Computed values

triclinic Na₄Mg₃Nb₂O₁₀ [P1] | r²SCAN | computed bandgap: 4.24 eV
monoclinic Na₂Mn₂Cl₇ [C2/m] | r²SCANh | computed bandgap: 0.82 eV
tetragonal CsLi₃Mn₄Sb₄ [I4mm] | r²SCAN+rVV10 | computed bandgap: 0.25 eV
SiAs2 [P-421m] | r²SCAN+rVV10 | computed bandgap: 0.90 eV